NiAl (Pm-3m), In on Al's site | PBEsol (remark: not checked against measurements) | formation energy relative to the most stable In site in the extreme Ni-rich limit, where a native defect has zero formation energy 0.00 eV | formation energy relative to the most stable In site in the extreme Al-rich limit, where a native defect has zero formation energy 0.00 eV | formation energy above that of the most favorable In site, for chemical potentials at the middle of their allowed range 0.00 eV